crystal  case  theory  remark  harmonic wavenumber [cm-1]
uncovered (111) face of iridium  gain peak (mostly the umbrella of CH3 bonded to Ga) in the infrared difference spectrum (after less before, reacting groups only, field normal to the surface, 20 cm-1 line width) of the step GaMe3 → GaMe2* + Me*, 1.0 nm² surface cell  r2SCAN+rVV10  such values missed their lab check in r2SCAN+rVV10; the product may have lower forms  1164
bare Ru(0001)  band of the torsion of CH3 bonded to C (the higher in wavenumber of 2 such; one mode per cell) at the reacting site after the step SiH3(NiPr2) → SiH3* + NiPr2*, 1.0 nm² cell  rev-vdW-DF2  such values missed their lab check in r2SCAN+rVV10; the product may have lower forms  342